Simulation summary

ordered YSn0.75Si1.25 in C2, monoclinic
functional: rev-vdW-DF2
average DOS within approximately ±0.4 eV of the Fermi level: 0.421 states/eV per atom

Mg2CdSn2S5 in R3m, rhombohedral
functional: SevenNet-0 (machine-learned potential)
volume per atom: 21.1 Å³ per atom

Ta2Co2AlAs in Ama2, orthorhombic
functional: MS1
remark: doubtful: it includes the strain energy of another functional's geometry
energy difference ΔE with respect to the I-42d ordered configuration: 7.985 meV per atom

ScCr4C4 in I4/m, tetragonal
functional: MS2
average DOS within approximately ±0.2 eV of the Fermi level: 0.749 states/eV per atom

PbCaSn2O6 in P4/mmm, tetragonal
functional: mBJ
remark: doubtful
orientationally averaged effective hole mass (harmonic average): 1.520 m_0

Sr2LuBiO6 in C2/m, monoclinic
functional: r2SCAN
theoretical density: 7.416 g/cc
⟨d_NN⟩: 2.192 angstrom
a-axis length: 10.20 angstrom
cell parameter along the b axis: 5.922 angstrom
unit-cell parameter c: 5.948 angstrom
β angle of the conventional unit cell: 125.3 degrees

AgCu2SbSe4 in I-42m, tetragonal
functional: SG4
volume per atom: 23.5 Å³ per atom

Ta7Pt in I4/mmm, tetragonal
functional: optB88-vdW
average DOS within approximately ±0.2 eV of the Fermi level: 0.705 states/eV per atom

In2Al3As3Bi2 in Imm2, orthorhombic
functional: OFR2
remark: doubtful: it includes the strain energy of another functional's geometry
enthalpy of formation: -0.22 eV per atom

cubic perovskite GeTiO3
functional: GW (G0W0@PBE)
absorption index k at 589 nm: 0.000

Li3ScBi2 in P-3m1, trigonal
functional: SevenNet-0 (machine-learned potential)
C44: 16.48 GPa
ν_VRH: 0.312
longitudinal acoustic velocity (polycrystalline average): 3.223 km/s
v_t (polycrystal): 1.686 km/s
θ_D^el: 203.0 K

CsSnH in P21/m
functional: WC
theoretical minimum direct band gap: 0.812 eV

WGaI6 in F-43m, cubic
functional: HSE06
average DOS within approximately ±0.2 eV of the Fermi level: 0.842 states/eV per atom

InAlSbAs in Pmm2
functional: PET-OMat-S (machine-learned potential)
enthalpy of formation: -0.21 eV per atom

InGaB4As6 in Cm, -3% uniaxial strain along [001]
functional: HSE06
a-axis length: 6.308 angstrom
cell parameter along the b axis: 10.95 angstrom
unit-cell parameter c: 6.132 angstrom
theoretical density: 5.656 g/cc
⟨d_NN⟩: 2.136 angstrom
smallest first-neighbour distance of arsenic: 2.064 angstrom

ordered Cs1.5Na1.5Bi in P3m1, trigonal
functional: SG4
theoretical VBM–CBM gap: 0.00 eV